With HSE06 (partly with r²SCAN force constants) + T-matrix and Boltzmann transport, we obtain for B on In's site in ZnInGaO4 (R3m) (ordered model, neutral, B relaxed off the site, like an interstitial beside a vacancy, 1e20 defects/cm³) (remark: the same calculation in r2SCAN missed its lab check; the real, disordered material conducts heat much less well) an average rate of phonon scattering by defects at 1.5 THz of 15 ns⁻¹.
With HSE06 (partly with r²SCAN force constants) + T-matrix and Boltzmann transport, we obtain for Mn on Zn's site in wurtzite ZnO (P63mc) (neutral, 5 unpaired electrons, 1e20 defects/cm³) (remark: the same calculation in r2SCAN missed its lab check; leaves out scattering by the defect's spin or reorientation; the longest shear waves are probably too slow) an average rate of phonon scattering by defects at 0.5 THz of 0.0048 ns⁻¹ and an average rate of phonon scattering by defects at 1 THz of 0.055 ns⁻¹.
With HSE06 (partly with r²SCAN force constants) + T-matrix and Boltzmann transport, we obtain for an Al interstitial in tetragonal germanium(IV) oxide (charge state +3, free-carrier scattering neglected, defect concentration 1 × 10²⁰ cm⁻³) (remark: the same calculation in r2SCAN missed its lab check on dopants that give free carriers; the defect's scattering is probably a little low) an average rate of phonon scattering by defects at 1.5 THz of 4.4 ns⁻¹, an average rate of phonon scattering by defects at 2 THz of 16 ns⁻¹, an average rate of phonon scattering by defects at 3 THz of 100 ns⁻¹, an average rate of phonon scattering by defects at 4 THz of 280 ns⁻¹, an average rate of phonon scattering by defects at 6 THz of 160 ns⁻¹ and an average rate of phonon scattering by defects at 8 THz of 160 ns⁻¹.
With HSE06 (partly with r²SCAN force constants) + T-matrix and Boltzmann transport, we obtain for a Zn interstitial in BN (boron nitride) (F-43m) (neutral point defects, number density 1·10²⁰ cm⁻³) (remark: the same calculation in r2SCAN missed its lab check; from a small supercell, whose images affect the defect strongly) an average rate of phonon scattering by defects at 3 THz of 4.6 ns⁻¹, an average rate of phonon scattering by defects at 4 THz of 28 ns⁻¹, an average rate of phonon scattering by defects at 6 THz of 710 ns⁻¹, an average rate of phonon scattering by defects at 8 THz of 330 ns⁻¹, an average rate of phonon scattering by defects at 12 THz of 210 ns⁻¹ and an average rate of phonon scattering by defects at 16 THz of 220 ns⁻¹.
With PBEsol (partly with r²SCAN force constants) + T-matrix and Boltzmann transport, we obtain for Se on O's site in alpha-Al2O3 (R-3c) (charge +4, Se relaxed off the site, like an interstitial beside a vacancy, no free-carrier scattering, 1e20 defects/cm³) (remark: the same calculation in r2SCAN missed its lab check on dopants that give free carriers; the defect's scattering is probably a little low) an average rate of phonon scattering by defects at 2 THz of 4.5 ns⁻¹, an average rate of phonon scattering by defects at 3 THz of 65 ns⁻¹, an average rate of phonon scattering by defects at 4 THz of 240 ns⁻¹, an average rate of phonon scattering by defects at 6 THz of 380 ns⁻¹, an average rate of phonon scattering by defects at 8 THz of 350 ns⁻¹ and an average rate of phonon scattering by defects at 12 THz of 300 ns⁻¹.
With HSE06 (partly with r²SCAN force constants) + T-matrix and Boltzmann transport, we obtain for a P interstitial in monoclinic hafnium(IV) oxide (charge state +3, free-carrier scattering neglected, defect concentration 1 × 10²⁰ cm⁻³) (remark: the same calculation in r2SCAN missed its lab check on dopants that give free carriers; the defect's scattering is probably a little low; the host's anharmonic force constants fit less well than usual) an average rate of phonon scattering by defects at 1.5 THz of 6.9 ns⁻¹, an average rate of phonon scattering by defects at 2 THz of 27 ns⁻¹, an average rate of phonon scattering by defects at 3 THz of 120 ns⁻¹, an average rate of phonon scattering by defects at 4 THz of 150 ns⁻¹, an average rate of phonon scattering by defects at 6 THz of 170 ns⁻¹ and an average rate of phonon scattering by defects at 8 THz of 200 ns⁻¹.
With HSE06 (partly with r²SCAN force constants) + T-matrix and Boltzmann transport, we obtain for In-site Bi in bixbyite diindium trioxide (Ia-3) (indium site of C2 point symmetry, charge q = +2, scattering from mobile carriers omitted, [defect] = 1 × 10²⁶ m⁻³) (remark: the same calculation in r2SCAN missed its lab check on dopants that give free carriers; the defect's scattering is probably a little low) an average rate of phonon scattering by defects at 0.5 THz of 0.019 ns⁻¹, an average rate of phonon scattering by defects at 1 THz of 0.30 ns⁻¹, an average rate of phonon scattering by defects at 1.5 THz of 1.6 ns⁻¹, an average rate of phonon scattering by defects at 2 THz of 6.4 ns⁻¹, an average rate of phonon scattering by defects at 3 THz of 44 ns⁻¹ and an average rate of phonon scattering by defects at 4 THz of 51 ns⁻¹.
Calculations on H on P's site in zinc-blende BP (F-43m) (charge +2, H relaxed off the site, no free-carrier scattering, 1e20 defects/cm³) with HSE06 (partly with r²SCAN force constants) + T-matrix and Boltzmann transport (remark: the same calculation in r2SCAN missed its lab check on dopants that give free carriers; from a small supercell, whose images affect the defect strongly) yield an average rate of phonon scattering by defects at 1.5 THz of 0.40 ns⁻¹, an average rate of phonon scattering by defects at 2 THz of 1.3 ns⁻¹, an average rate of phonon scattering by defects at 3 THz of 6.7 ns⁻¹, an average rate of phonon scattering by defects at 4 THz of 23 ns⁻¹, an average rate of phonon scattering by defects at 6 THz of 150 ns⁻¹ and an average rate of phonon scattering by defects at 8 THz of 210 ns⁻¹.